Calculated properties

formula	system	functional	remark	result
α-quartz SiO2(0001) surface with 9.7 geminal OH groups per nm²	etch step (*O)2SiF2 + H2(g) → (*O)SiHF2 + *OH (H2 breaking the Si-O back bond), supercell cross-section 1.44 nm²	HSE06-D3(BJ)//r2SCAN+rVV10 with a CCSD(T) cluster correction	r2SCAN+rVV10 missed its lab check on barriers; a higher saddle may lie on the way; a lower path may exist	E(TS) − E(adsorbed reactants) 2.79 eV; energy of the transition state with respect to the infinitely separated reactants 2.70 eV; reverse activation barrier 1.60 eV
hydrogen-terminated silicon (110) surface with one H atom on each topmost Si	reaction Si-H* + SiH3Me → Si-SiH2Me* + H2 (SiH3Me = methylsilane), simulation cell cross-section 1.25 nm²	rev-vdW-DF2//r2SCAN+rVV10	r2SCAN+rVV10 missed its lab check on barriers; a lower path may exist	ETS − EIS, with the adsorbed state as initial state (IS) 2.40 eV; energy of the transition state with respect to the separated reactants 2.19 eV
clean Si(001)-2×1	reaction SbH3(g) → SbH2* + H* (dissociative adsorption; SbH2 goes to the Si atom and H to the Ge atom) at the two atoms of one dimer (bare Si and bare Ge), 2.36 nm² cell	HSE06-D3(BJ)//r2SCAN+rVV10	r2SCAN+rVV10 missed its lab check on barriers; a lower path may exist	surface reaction barrier from the adsorbed reactant, E_act 0.70 eV; ETS − E(separated reactants) -0.54 eV; barrier for the reverse reaction 1.84 eV
amorphous Al2O3 with 7.2 OH per nm²	reaction SiMe3(NMe2) → SiMe3* + NMe2* (SiMe3(NMe2) = (dimethylamino)trimethylsilane), 1.11 nm² cell	ωB97M-V//r2SCAN+rVV10	r2SCAN+rVV10 missed its lab check on barriers; one patch of a glass that a learned potential made; the slab has a lower form	ETS − EIS, with the adsorbed state as initial state (IS) 1.40 eV; energy of the transition state with respect to the separated reactants 0.10 eV
bare cubic TaN(100), distorted	reaction MoO2Cl2 → MoOCl2* + O*, 1.54 nm² cell	RPBE//r2SCAN+rVV10	r2SCAN+rVV10 missed its lab check on barriers; a higher saddle may lie on the way; its electronic state is in doubt; other bonds change too; the ideal slab's distortion is peculiar to this cell; the saddle may be that of another motion	ETS − EIS, with the adsorbed state as initial state (IS) 1.08 eV; energy of the transition state with respect to the separated reactants -2.95 eV
otherwise clean Si0.75Ge0.25(001)-2×1, strained to the lattice of Si (−1.0%)	reaction Cl* + H* → HCl(g) (recombinative desorption) at neighbouring atoms of two dimers in one row (Si-Cl and Ge-H), 2.36 nm² cell	RPBE//r2SCAN+rVV10	r2SCAN+rVV10 missed its lab check on barriers; no saddle was found; one random arrangement of the alloy	activation energy 1.51 eV
(111) surface of CaF2	ligand transfer F* + BCl3 → Cl* + BFCl2, which hands Cl to a top Ca atom (originally bonded to 7 F), 1.52 nm^2 surface supercell	ωB97M-V//r2SCAN+rVV10	r2SCAN+rVV10 missed its lab check on barriers; a lower path may exist; the saddle may be that of another motion	forward activation barrier starting from the adsorbed reactant 0.33 eV; ETS − E_separated reactants -0.99 eV; reverse barrier height referenced to the adsorbed products 0.15 eV; maximum energy climb along the path through desorption, from any state to a later one 0.51 eV
Ru(0001), with a quarter layer of O in hcp hollows (2×2)	reaction Pt(MeCp)Me3 → Pt(MeCp)Me2* + Me* (dissociative adsorption), 1.01 nm² cell	RPBE//r2SCAN+rVV10	r2SCAN+rVV10 missed its lab check on barriers; a higher saddle may lie on the way	surface reaction barrier from the adsorbed reactant, E_act 1.39 eV; ETS − E(separated reactants) 1.74 eV; barrier for the reverse reaction 0.48 eV; Ea,overall (largest energy increase from any state to a later one) 1.74 eV
OH-functionalized 4H-SiC(0001) with one group on each top-layer Si atom	reaction O-H* + MoCl5 → O-MoCl4* + HCl, simulation cell cross-section 0.98 nm²	HSE06-D3(BJ)//r2SCAN+rVV10	r2SCAN+rVV10 missed its lab check on barriers; a higher saddle may lie on the way; on the hexagonally stacked one of this polytype's two terraces	ETS − EIS, with the adsorbed state as initial state (IS) 0.73 eV; energy of the transition state with respect to the separated reactants 0.12 eV
amorphous HfO2 surface bearing 6.7 OH groups per nm²	reaction O-H* + SiMe3(NEt2) → O-SiMe3* + HNEt2 (SiMe3(NEt2) = (diethylamino)trimethylsilane), simulation cell cross-section 1.19 nm²	rev-vdW-DF2//r2SCAN+rVV10	r2SCAN+rVV10 missed its lab check on barriers; one patch of a glass that a learned potential made; the saddle covers only part of the step	ETS − EIS, with the adsorbed state as initial state (IS) 0.78 eV; energy of the transition state with respect to the separated reactants -0.14 eV
amorphous TiO2 surface bearing 4.1 OH groups per nm²	reaction C3H9OSi* + H2 → C3H10OSi + H* at a full inhibitor layer of (dimethylamino)trimethylsilane (bound by SiMe3(NMe2) + H* → SiC3H9* + C2H7N; 3.4 per nm²), simulation cell cross-section 1.46 nm²	optB88-vdW//r2SCAN+rVV10	r2SCAN+rVV10 missed its lab check on layers' densities and losses; one patch of a glass that a learned potential made	ETS − EIS, with the adsorbed state as initial state (IS) 1.83 eV; energy of the transition state with respect to the separated reactants 1.69 eV; reaction energy to the adsorbed products, relative to the separated reactants 1.63 eV; reaction energy from the separated reactants to the separated products 2.36 eV; energy cost of desorbing the volatile by-product 0.73 eV
a-Si3N4 slab terminated by NH2 (4.3 nm⁻²) and NH (4.3 nm⁻²)	reaction N-H* + MoCl5 → N-MoCl4* + HCl at a full inhibitor layer of dichlorodimethylsilane (bound by SiMe2Cl2 + H* → SiC2H6Cl* + HCl; 2.6 per nm²), simulation cell cross-section 1.16 nm²	optB88-vdW//r2SCAN+rVV10	not checked against measurements; from a constrained structure, not a true saddle; its edge-sharing tetrahedra may be unusually reactive; its electronic state is in doubt; one patch of a glass that a learned potential made; the slab has a lower form	ETS − EIS, with the adsorbed state as initial state (IS) 1.05 eV